Computed values

GaAl5B2N8 (space group P3m1)
functional: WC
calculated Eg: 3.60 eV

indium monoselenide (InSe), sheet, uniaxial strain of +1.6% parallel to the shortest primitive vector, no Poisson relaxation
functional: PBE0@PBE
conduction band minimum below the vacuum level: 3.99 eV